Computed values

MgHgSe<sub>2</sub> in I-42d, (110) surface plane, slab thickness = 4.2 Å; DFT (PBEsol); E<sub>vac</sub> − E<sub>CBM</sub> 3.89 eV
MgAg<sub>2</sub>TiS<sub>4</sub> in I-4, (100) surface plane, slab thickness = 8.5 Å; r2SCAN meta-GGA; E<sub>vac</sub> − E<sub>CBM</sub> 4.78 eV
CdSnZn2Te4 in I-4, (100) surface, 13.0 Å film; HISS+SOC (remark: doubtful: the cells may differ in a second way, such as a distortion that only some of them made, so their differences needn't come from the stated change); E<sub>vac</sub> − E<sub>CBM</sub> 4.08 eV
K2Po in Fm-3m, (111) surface, 4.8 Å film; HSE12; E<sub>vac</sub> − E<sub>CBM</sub> 1.44 eV
KMnF<sub>3</sub>, film with its surfaces parallel to the (100) planes, approximately 9 Å thick, with Br on the outermost F sites; HSE06 hybrid DFT; E<sub>vac</sub> − E<sub>CBM</sub> 3.04 eV
Rb<sub>3</sub>Li<sub>2</sub>I<sub>5</sub> in Immm, (010) surface plane, slab thickness = 6.1 Å; r2SCAN+D3(BJ)-ATM; E<sub>vac</sub> − E<sub>CBM</sub> 1.44 eV
Ga<sub>2</sub>TeS, neutral S-on-Te antisite defect (S<sub>Te</sub>) in a sheet, periodic cell with 32 atoms; r2SCAN+D3(BJ)-ATM (remark: doubtful); E<sub>vac</sub> − E<sub>CBM</sub> 4.10 eV
Cd<sub>2</sub>ZnSe<sub>3</sub>, film with its surfaces parallel to the (110) planes, ~8 Å slab cut parallel to {21-30} of the hexagonal parent structure, with Te occupying the outermost Se sites; DFT (PBEsol); E<sub>vac</sub> − E<sub>CBM</sub> 4.02 eV
CdHg4SeTe4 in Imm2, (010) surface, 6.8 Å film; TM; E<sub>vac</sub> − E<sub>CBM</sub> 4.29 eV
Pd<sub>3</sub>NiSe<sub>8</sub> in C2/m, 2D sheet, 1 layer thick; r2SCAN-L; E<sub>vac</sub> − E<sub>CBM</sub> 4.84 eV
Mo<sub>2</sub>SeTe<sub>3</sub> in Cm, 2D sheet, 3-layer; v2-sregTM (remark: doubtful); E<sub>vac</sub> − E<sub>CBM</sub> 4.59 eV
K<sub>3</sub>VO<sub>4</sub> in I-42m, (100) surface plane, slab thickness = 13.9 Å; BLYP; E<sub>vac</sub> − E<sub>CBM</sub> 1.21 eV
Pb<sub>3</sub>CdSnTe<sub>5</sub> in Cm, (010) surface plane, slab thickness = 4.5 Å; r2SCAN meta-GGA; E<sub>vac</sub> − E<sub>CBM</sub> 3.70 eV
Lu<sub>2</sub>O<sub>2</sub>Se in P6<sub>3</sub>/mmc, (11-20) surface plane, slab thickness = 5.6 Å; HSE06 hybrid DFT; E<sub>vac</sub> − E<sub>CBM</sub> 2.67 eV
Hf<sub>2</sub>N<sub>2</sub>Se in Immm, (100) surface plane, slab thickness = 7.1 Å; HLE16; E<sub>vac</sub> − E<sub>CBM</sub> 3.58 eV
TaMoSe3Te in Cm, sheet, 1 layer; r2SCAN+rVV10; E<sub>vac</sub> − E<sub>CBM</sub> 5.13 eV